Calculated properties

Ag4 In1(10-11) surface in R-3m, film thickness 10.3 Å | DFT-HSE06 (remark: doubtful) | density of states within about 0.2 eV of the Fermi level: 0.239 states/eV per atom
Ni1 Rh4(110) surface in I4/m, film thickness 12.5 Å | r2SCAN+rVV10 | density of states within about 0.2 eV of the Fermi level: 1.569 states/eV per atom
CoNiInSb in P21, (001) surface, 15.3 Å film | DFT-PBEsol | density of states within about 0.2 eV of the Fermi level: 0.657 states/eV per atom
Al5 Ga4 Zn1(110) surface in P2/m, film thickness 8.1 Å | DFT (LDA) (remark: doubtful) | density of states within about 0.2 eV of the Fermi level: 0.376 states/eV per atom
Au1 Mo1 Ti2(110) surface in Fm-3m, film thickness 6.7 Å | DFT-PBEsol | density of states within about 0.2 eV of the Fermi level: 1.000 states/eV per atom
Au1 Ba2 La1 in P4mm | HSEsol+SOC | density of states within about 0.2 eV of the Fermi level: 1.105 states/eV per atom | mean Fermi velocity: 3.057 10⁵ m/s
Al2PAs in R-3m, (11-20) surface, 7.2 Å film | DFT-PBEsol | density of states within about 0.2 eV of the Fermi level: 0.135 states/eV per atom
Ta3C2 in R-3m, (11-20) surface, 9.4 Å film | DFT-PBEsol | density of states within about 0.2 eV of the Fermi level: 0.590 states/eV per atom
Ir3 Mg2 Sb1, thin film exposing the (10-10) face, around 8 Å in thickness, indices relative to the ordered structure's axes, outermost Mg exchanged for Zn | DFT-HSE06 | density of states within about 0.2 eV of the Fermi level: 0.436 states/eV per atom
Au1 Ba1 Ge1 In2 in I4mm | OFR2 | density of states within about 0.2 eV of the Fermi level: 0.314 states/eV per atom
Co4 Ga3 Zn1(110) surface in P4/mmm, film thickness 8.0 Å | DFT-HSE06 | density of states within about 0.2 eV of the Fermi level: 0.218 states/eV per atom | spin polarisation near the Fermi level: 10.33 % | largest spin moment on one atom: 1.753 μB
Ga1 Ni2 Y2(100) surface in Immm, film thickness 6.2 Å | HSE12s | density of states within about 0.2 eV of the Fermi level: 0.676 states/eV per atom
Fe1 Ni3 Pt4 in I4/mmm | DFT-PBEsol | density of states within about 0.2 eV of the Fermi level: 1.049 states/eV per atom | spin polarisation near the Fermi level: -40.39 % | shear modulus (Hill average): 109.1 GPa | Young's modulus (Hill average): 285.6 GPa | elastic constant C11: 365.4 GPa | elastic constant C12: 204.3 GPa
Mo1 V2, thin film exposing the (110) face, ca. 11 Å thick | DFT-PBEsol | density of states within about 0.2 eV of the Fermi level: 1.058 states/eV per atom
Ta1 Zn3(0001) surface in P63/mmc, film thickness 11.1 Å | DFT-PBEsol | density of states within about 0.2 eV of the Fermi level: 0.648 states/eV per atom
Cu1 Nb6 Ni1 in I4/mmm | DFT-HSE06 | density of states within about 0.2 eV of the Fermi level: 0.762 states/eV per atom
MgSc3In2, (110) film, about 8 Å thick | WC | density of states within about 0.2 eV of the Fermi level: 1.329 states/eV per atom
Al1 F6 K2, thin film exposing the (10-10) face, ~10 Å thick, indexed on the ordered crystal's axes | DFT-HSE06 | density of states within about 0.2 eV of the Fermi level: 0.737 states/eV per atom
Ba3 Sr1(11-20) surface in P-6m2, film thickness 4.3 Å | DFT-PBEsol | density of states within about 0.2 eV of the Fermi level: 1.907 states/eV per atom
TiMnAl2 in P4/mmm, (110) surface, 5.9 Å film | DFT-r2SCAN | density of states within about 0.2 eV of the Fermi level: 0.640 states/eV per atom | spin polarisation near the Fermi level: -16.96 % | largest spin moment on one atom: 3.919 μB
As2 Hf1 Ni2(11-20) surface in P-3m1, film thickness 5.9 Å | r2SCAN+rVV10 | density of states within about 0.2 eV of the Fermi level: 0.597 states/eV per atom
Ca1 Ru1 Sn1(100) surface in P4/nmm, film thickness 9.0 Å | DFT-HSE06 | density of states within about 0.2 eV of the Fermi level: 0.292 states/eV per atom
Co3 Pd1, thin film exposing the (0001) face, about 8 Å thick, with tungsten in place of the outermost palladium | DFT-PBEsol | density of states within about 0.2 eV of the Fermi level: 1.262 states/eV per atom | spin polarisation near the Fermi level: -45.53 % | largest spin moment on one atom: 1.319 μB
Ba1 Mg3 in Fm-3m | DFT-PBEsol | density of states within about 0.2 eV of the Fermi level: 0.769 states/eV per atom
Nb5 V1(010) surface in C2/m, film thickness 13.6 Å | DFT-PBEsol | density of states within about 0.2 eV of the Fermi level: 1.397 states/eV per atom
Sc5Ag4Zn in P4/mmm, (101) surface, 13.2 Å film | DFT-PBEsol | density of states within about 0.2 eV of the Fermi level: 1.075 states/eV per atom
B6 Nb2 Y1(10-10) surface in P6/mmm, film thickness 4.7 Å | DFT-PBEsol | density of states within about 0.2 eV of the Fermi level: 0.536 states/eV per atom
Au2 In1 Th1, thin film exposing the (110) face, about 12 Å thick, with palladium in place of the outermost gold | HSEsol | density of states within about 0.2 eV of the Fermi level: 0.393 states/eV per atom
Al1 Ba1 Cu2, thin film exposing the (10-10) face, around 7 Å in thickness, indices relative to the ordered structure's axes, outermost Cu exchanged for Ag | DFT (LDA) (remark: doubtful) | density of states within about 0.2 eV of the Fermi level: 0.552 states/eV per atom
LaYInGa in P4mm, (110) surface, 13.0 Å film | r2SCAN+SOC | density of states within about 0.2 eV of the Fermi level: 0.693 states/eV per atom
Ag2 Ge1 Sr2, thin film exposing the (010) face, around 12 Å in thickness, indices relative to the ordered structure's axes, outermost Ag exchanged for Zn | DFT-PBEsol | density of states within about 0.2 eV of the Fermi level: 0.445 states/eV per atom
Pd1 Pt2 Ti2 in P4/mbm | DFT (LDA) | density of states within about 0.2 eV of the Fermi level: 0.729 states/eV per atom